Simulation summary

Formula, Case, Theory, Remark, Nuclear quadrupole coupling constant C_Q of ¹⁷O [MHz], EFG asymmetry parameter η
amorphous InGaZnO4 (cooled at 3 K/ps), "O atom (bonded to 2 In and 2 Ga; to 2 In and 1 Ga without the defect; 3.41 Å from the defect) at an O vacancy holding one H (charge +1; as H on metal; the missing O was bonded to 2 Ga and 1 Zn; nearest metals Ga at 1.8 Å, Ga at 2.0 Å, Zn at 2.7 Å, Zn at 2.9 Å and Zn at 3.2 Å)", DFT-r2SCAN, such values missed their lab check; a learned potential made the glass, -2.32, 0.79